Task: estimate the DFT (r2SCAN) result for Ni5Ir2Zn [P4/mmm].
Answer: bulk modulus 226 GPa

Task: estimate the DFT (r2SCAN) result for Zr6C5As2 [#164].
Answer: bulk modulus 189 GPa

Task: estimate the DFT (r2SCAN) result for FeWSi [#216].
Answer: bulk modulus 251 GPa

Task: estimate the DFT (r2SCAN) result for Nb6Al2O11 [#164].
Answer: bulk modulus 215 GPa

Task: estimate the DFT (r2SCAN) result for Nb6LiSb4Te10 [#217].
Answer: bulk modulus 96 GPa

Task: estimate the r2SCAN+U result for Cs8Mo3O16As [#4].
Answer: bulk modulus 22 GPa

Task: estimate the r2SCAN+rVV10 result for In3Bi3Se8 [#166].
Answer: bulk modulus 52 GPa

Task: estimate the DFT (r2SCAN) result for Zr2N [I41/amd].
Answer: bulk modulus 169 GPa